DFT results

With r2SCAN meta-GGA, we obtain for Ga1 La2 N3 (C2/c, No. 15) (at 600 K) a phonon thermal conductivity in the a direction inside one 100 nm grain of 1.4 W m⁻¹ K⁻¹, a lattice thermal conductivity κL of an individual 100 nm crystallite along the b axis of 1.4 W m⁻¹ K⁻¹ and a lattice thermal conductivity κL of an individual 100 nm crystallite along the c axis of 1.6 W m⁻¹ K⁻¹. Calculations on diindium pentatelluride (I4/m, No. 87) (at 600 K) with r²SCAN+rVV10 yield a phonon thermal conductivity in the a direction inside one 100 nm grain of 0.77 W m⁻¹ K⁻¹, a lattice thermal conductivity κL of an individual 100 nm crystallite along the b axis of 0.77 W m⁻¹ K⁻¹ and a lattice thermal conductivity κL of an individual 100 nm crystallite along the c axis of 1.1 W m⁻¹ K⁻¹. Calculations on B2 Ce1 Cr1 O6 (R-3, No. 148) (at 300 K) with r²SCAN+U yield a phonon thermal conductivity in the a direction inside one 100 nm grain of 5.3 W m⁻¹ K⁻¹, a lattice thermal conductivity κL of an individual 100 nm crystallite along the b axis of 5.3 W m⁻¹ K⁻¹ and a lattice thermal conductivity κL of an individual 100 nm crystallite along the c axis of 3.1 W m⁻¹ K⁻¹. With r²SCAN+rVV10, we obtain for La1 Sc1 Se6 Y2 (R3, No. 146) (at 600 K) a phonon thermal conductivity in the a direction inside one 100 nm grain of 0.72 W m⁻¹ K⁻¹, a lattice thermal conductivity κL of an individual 100 nm crystallite along the b axis of 0.72 W m⁻¹ K⁻¹ and a lattice thermal conductivity κL of an individual 100 nm crystallite along the c axis of 0.90 W m⁻¹ K⁻¹. Calculations on Mn1 O6 Pt1 Sb1 (C2/c, No. 15) (at 300 K) with r²SCAN+U yield a phonon thermal conductivity in the a direction inside one 100 nm grain of 9.5 W m⁻¹ K⁻¹, a lattice thermal conductivity κL of an individual 100 nm crystallite along the b axis of 9.5 W m⁻¹ K⁻¹ and a lattice thermal conductivity κL of an individual 100 nm crystallite along the c axis of 4.7 W m⁻¹ K⁻¹. Calculations on platinum(II) sulfate (P4_2/m, No. 84) (at 300 K) with r2SCAN meta-GGA yield a phonon thermal conductivity in the a direction inside one 100 nm grain of 10 W m⁻¹ K⁻¹, a lattice thermal conductivity κL of an individual 100 nm crystallite along the b axis of 10 W m⁻¹ K⁻¹ and a lattice thermal conductivity κL of an individual 100 nm crystallite along the c axis of 12 W m⁻¹ K⁻¹. With r2SCAN meta-GGA, we obtain for sodium cadmium orthophosphate (Pnma, No. 62) (at 300 K) a phonon thermal conductivity in the a direction inside one 100 nm grain of 1.6 W m⁻¹ K⁻¹, a lattice thermal conductivity κL of an individual 100 nm crystallite along the b axis of 2.5 W m⁻¹ K⁻¹ and a lattice thermal conductivity κL of an individual 100 nm crystallite along the c axis of 2.1 W m⁻¹ K⁻¹. With r2SCAN meta-GGA, we obtain for strontium orthoplumbate (Pbam, No. 55) (at 600 K) a phonon thermal conductivity in the a direction inside one 100 nm grain of 2.2 W m⁻¹ K⁻¹, a lattice thermal conductivity κL of an individual 100 nm crystallite along the b axis of 2.2 W m⁻¹ K⁻¹ and a lattice thermal conductivity κL of an individual 100 nm crystallite along the c axis of 3.1 W m⁻¹ K⁻¹. Calculations on Ga1 P1 S1 Zn1 (R3m, No. 160) (at 600 K) with r2SCAN meta-GGA yield a phonon thermal conductivity in the a direction inside one 100 nm grain of 6.1 W m⁻¹ K⁻¹, a lattice thermal conductivity κL of an individual 100 nm crystallite along the b axis of 6.1 W m⁻¹ K⁻¹ and a lattice thermal conductivity κL of an individual 100 nm crystallite along the c axis of 5.4 W m⁻¹ K⁻¹. Calculations on Cr1 Mo1 S4 (P-6m2, No. 187) (at 300 K) with r²SCAN+rVV10 yield a phonon thermal conductivity in the a direction inside one 100 nm grain of 36 W m⁻¹ K⁻¹, a lattice thermal conductivity κL of an individual 100 nm crystallite along the b axis of 36 W m⁻¹ K⁻¹ and a lattice thermal conductivity κL of an individual 100 nm crystallite along the c axis of 0.70 W m⁻¹ K⁻¹. With r²SCAN+U, we obtain for SrCo3(PO4)3 (Imma) (at 600 K) a phonon thermal conductivity in the a direction inside one 100 nm grain of 1.9 W m⁻¹ K⁻¹, a lattice thermal conductivity κL of an individual 100 nm crystallite along the b axis of 1.6 W m⁻¹ K⁻¹ and a lattice thermal conductivity κL of an individual 100 nm crystallite along the c axis of 2.2 W m⁻¹ K⁻¹. Calculations on As1 Ba2 N1 Zn1 (P2_1/m, No. 11) (at 600 K) with r²SCAN+rVV10 yield a phonon thermal conductivity in the a direction inside one 100 nm grain of 0.84 W m⁻¹ K⁻¹, a lattice thermal conductivity κL of an individual 100 nm crystallite along the b axis of 1.5 W m⁻¹ K⁻¹ and a lattice thermal conductivity κL of an individual 100 nm crystallite along the c axis of 0.75 W m⁻¹ K⁻¹.